Simulation summary

When the reaction H* + H* → H2(g) (recombinative desorption) at neighbouring atoms of two dimers in one row (Si-H and Si-H) on H-covered Si(001)-2×1, strained by −3.0% in its plane (2.22 nm² cell) is calculated with ωB97M-V//r2SCAN+rVV10 (remark: not checked against measurements), the reaction energy including product desorption is 2.76 eV, the pre-desorption reaction energy (to adsorbed products) is 2.71 eV and the energy required to desorb the gaseous product is 0.05 eV.
When interstitial H in amorphous In-Ga-Zn oxide (In:Ga:Zn = 5:1:3) (168-atom sample no. 4, Fermi level at the conduction band minimum, against ½H2) is calculated with HISS (remark: a learned potential made the glass; the activation energy is too high, to judge by measurements), the combined formation (lowest) and long-range migration energy, E_f + Eb, in the +1 charge state is 0.49 eV.
When the etch step (*O)3Si(CH3) + H2O(g) → (*O)2Si(CH3)(OH) + *OH (H2O breaking the Si-O back bond) on amorphous SiO2 surface bearing 4.1 Si-CH3 groups per square nanometer (Si center with bond distances of 1.62, 1.64 and 1.67 Å to O and 1.85 Å to C before reaction, 1.62 Å bond cleaved, 1.45 nm² simulation cell) is calculated with r2SCAN+rVV10 (remark: may include the release of crowding strain; one patch of a glass that a learned potential made; one site of one small amorphous model; charges from the smooth valence density), the total QTAIM charge of the gas-derived atoms with the reaction products adsorbed is -0.12 e.
We ran CCSD(T)//PBE0-D3(BJ) on the gas-phase reaction Zr(NEtMe)(OMe)3 → ZrH(OMe)3 + MeN=CHMe (remark: not checked against measurements) and found that its ΔH_298K for the reaction is 172.1 kJ/mol.
We ran transition-state theory on HSE06-D3(BJ)//r2SCAN+rVV10 on the reaction Mo(CO)6 → MoC6O6(NH2)* (in which the surface's Si-N bond parts, with what it took from the surface in brackets) at a full inhibitor layer of hexafluoroacetylacetone (enol) (bound by Hhfac + NH2* → C5HO2F6* + NH3; 1.7 per nm²), less one molecule per cell, on amorphous Si3N4 with 4.3 NH2 and 4.3 NH per nm² (1.16 nm² cell, gas at 10 Pa) (remark: not checked against measurements; its edge-sharing tetrahedra may be unusually reactive; one patch of a glass that a learned potential made; the slab has a lower form; with estimated vibrations) and found that its log10 k_fwd (k_fwd in s⁻¹, adsorbed reactant) at 250 °C is -3.3.
When an O atom (bonded to 1 In, 2 Ga and 1 Zn; to 1 In, 1 Ga and 1 Zn without the defect; 3.83 Å from the defect) at interstitial H (charge -1; as a hydroxyl; nearest metals Ga at 2.4 Å, Zn at 2.7 Å, In at 2.7 Å, Ga at 2.9 Å and Ga at 3.0 Å) in amorphous form of InGaZnO4 is calculated with r2SCAN meta-GGA (remark: not checked against measurements; a learned potential made the glass; metals trap two of the electrons, and in HSE06 such forms are almost never as stable as charge +1; includes a lasting rearrangement of the glass; without the cell's charged background, about 0.2 eV higher per unit of positive charge; with the core hole its sign may differ), the initial-state oxygen 1s core-electron binding energy minus its mean value in the film without defects is -0.11 eV and the initial-state contribution to the O 1s binding energy shift, referenced to the same atom with no defect present is 0.12 eV.
We ran r2SCAN meta-GGA on tetragonal (P42/nmc) Hf0.5Zr0.5O2 doped with 3.12 at.% Ce (cation basis) (fully relaxed, single Zr16Hf15CeO64 SQS) (remark: not checked against measurements) and found that its short lattice constant of the pseudocubic cell is 5.087 Å, its second-longest pseudocubic lattice parameter is 5.088 Å and its longest pseudocubic lattice constant is 5.224 Å.
We ran transition-state theory on rev-vdW-DF2//r2SCAN+rVV10 on the reaction Ti(NMe2)4 → Ti(NMe2)3* + NMe2* (Ti(NMe2)4 = tetrakis(dimethylamido)titanium) on clean ruthenium (0001) surface (1.01 nm² supercell, gas pressure 10 Pa) (remark: this method missed its lab check on sticking probabilities; crowded by its periodic images; with estimated vibrations) and found that its log10 k_fwd (k_fwd in s⁻¹, adsorbed reactant) at 250 °C is 6.7.
We ran r2SCAN meta-GGA on polar orthorhombic (Pca21) Hf0.5Zr0.5O2 with Y on 6.25% of the cation sites and compensating vacancies on 1.56% of the O sites ((111) film at +1% biaxial strain, one quasi-random Hf15Zr15Y2O63 cell) (remark: not checked against measurements) and found that its unit-cell edge length a is 5.295 Å, its b-axis lattice constant is 5.089 Å and its c-axis length is 5.126 Å.
We ran rev-vdW-DF2 on the reaction cyclo[C(CH2CH3)(SiH2)CHCHCHCH]* → (EtCp)* + SiH2* on Si-terminated NiSi2(111) (remark: not checked against measurements) and found that its reaction energy E_rxn, non-interacting separate adsorbates is -0.06 eV.
When a surface Al atom (bonded to 3 O, and to C of the adsorbate; 0.4 Å above the adsorbate-free surface's top heavy atom) beside intact adsorbed ZrCp(NMe2)3 on pristine α-Al2O3(0001) (0.73 nm⁻² coverage) is calculated with PBEsol ΔSCF on r2SCAN+rVV10 geometries (remark: its lab check passed, but had no case like this; partly dissociated, with a bond stretched by over 18%; at best metastable, as a reacted form is lower), the aluminum 2p3/2 core-electron binding energy shift (ΔCEBE) from the same level in the substrate is -0.32 eV.
When Mo(CH2CHCH2)(CO)(ads) → Mo(CH2CHCH2)(ads) + CO(ads) on Mo(111) is calculated with rev-vdW-DF2 (remark: this method puts whole depositions too far uphill), the reaction energy E_rxn, non-interacting separate adsorbates is -0.13 eV.